crystal & symmetry & case & theory & remark & formation energy [eV] \\
\hline
BiP$_2$Te$_3$Y$_6$ & P-1, No. 2 & neutral H$_{\mathrm{i}}$, relative to the pure elements, supercell of 36 atoms & DFT-PBEsol & - & 0.1 \\
HfPdZn$_4$ & P4/mmm, No. 123 & neutral Pd$_{\mathrm{Zn}}$ (8-fold site), relative to the pure elements, supercell of 24 atoms & SevenNet-l3i5 (machine-learned potential) & doubtful: it relaxed to a cell whose proportions differ from the given one's by over 8% & -0.4 \\
Ti3AlN2 & P63/mmc & neutral Al vacancy, 48-atom cell, from the pure elements & r²SCAN+rVV10 & - & 3.6 \\
disodium hexafluorotitanate (Na$_2$TiF$_6$) & P-31m, No. 162 & neutral V$_{\mathrm{F}}$, relative to the pure elements, supercell of 27 atoms & DFT-PBEsol & - & 5.3 \\
InTe$_5$Y$_6$ & C2/m, No. 12 & neutral V$_{\mathrm{Y}}$ (site 1 of 2), relative to the pure elements, supercell of 36 atoms & DFT-PBEsol & - & 1.5 \\
Bi$_2$CuY$_6$ & P31m, No. 157 & neutral Cu$_{\mathrm{Y}}$ (14-fold site), relative to the pure elements, supercell of 27 atoms & DFT-PBEsol & - & 0.9 \\
Mg3TiRh4 & P4/mmm & neutral Rh vacancy, 32-atom cell, from the pure elements & DFT-PBEsol & - & 1.8 \\
Mo$_3$N$_6$TiZr$_2$ & P312, No. 149 & neutral V$_{\mathrm{Zr}}$ (site 2 of 2), relative to the pure elements, supercell of 36 atoms & PET-OMat-S (machine-learned potential) & - & 2.5 \\
LaY$_{14}$Zr & P4/mmm, No. 123 & neutral La$_{\mathrm{Y}}$ (site 3 of 5), relative to the pure elements, supercell of 32 atoms & DFT-r2SCAN & - & 0.0 \\
YW4O12 & I4/mmm & neutral Y interstitial, 34-atom cell, from the pure elements & DFT-r2SCAN & doubtful & -3.7 \\
Al$_2$GeO$_4$ & Ama2, No. 40 & neutral Al$_{\mathrm{Ge}}$, relative to the pure elements, supercell of 42 atoms & MACE-MPA-0 (machine-learned potential) & - & -1.8 \\
Co$_4$NbNi & F-43m, No. 216 & neutral V$_{\mathrm{Ni}}$, relative to the pure elements, supercell of 24 atoms & r²SCAN+rVV10 & - & 2.1 \\
Mg6ZnGa & C2/m & neutral Mg-on-Zn antisite, 32-atom cell, from the pure elements & DFT-PBEsol & - & 0.0 \\
N$_2$SiTi$_4$ & Cmcm, No. 63 & neutral N$_{\mathrm{i}}$, relative to the pure elements, supercell of 42 atoms & DFT-r2SCAN & - & -0.7 \\
PtSe$_6$Ti$_3$ & R-3, No. 148 & neutral V$_{\mathrm{Se}}$, relative to the pure elements, supercell of 30 atoms & DFT-PBEsol & - & 2.5 \\
HfTiGe2O8 & Cm & neutral Ti-on-Ge antisite (site 2 of 2), 36-atom cell, from the pure elements & DFT-HSE06 & - & -4.8 \\
MgSeTeZn & R3m, No. 160 & neutral V$_{\mathrm{Zn}}$, relative to the pure elements, supercell of 28 atoms & DFT-PBEsol & - & 2.5 \\
Al$_4$GaIr$_5$ & P4/mmm, No. 123 & neutral V$_{\mathrm{Al}}$ (site 2 of 2), relative to the pure elements, supercell of 40 atoms & DFT-HSE06 & doubtful: it includes the strain energy of another functional's geometry & 1.8 \\
Na$_3$NbSe$_4$ & I-43m, No. 217 & neutral V$_{\mathrm{Na}}$, relative to the pure elements, supercell of 32 atoms & DFT-r2SCAN & - & 2.9 \\
Mn$_3$TaV$_2$ & P4/mmm, No. 123 & neutral v$_{\mathrm{Mn}}$ (next to 6 Mn, 4 Ta and 4 V), relative to the pure elements, supercell of 24 atoms & DFT-PBEsol & - & 2.3 \\
Ge$_2$LaNiRu & I-4m2, No. 119 & neutral La$_{\mathrm{Ru}}$, relative to the pure elements, supercell of 25 atoms & vdW-DF-C09 & doubtful: it includes the strain energy of another functional's geometry & 1.5 \\
Y2Ir3Ga & R-3m & neutral Ga-on-Ir antisite, 24-atom cell, from the pure elements & PET-OMAD-S (machine-learned potential) & - & 0.1 \\
Ga4AlSb5 & Cm & neutral Ga-on-Sb antisite (site 5 of 5), 30-atom cell, from the pure elements & DFT-PBEsol & doubtful & 1.0 \\
GeSiO4 & Pc & neutral Si-on-Ge antisite, 24-atom cell, from the pure elements & PBEsol+D3(BJ) & doubtful: it includes the strain energy of another functional's geometry & -3.5 \\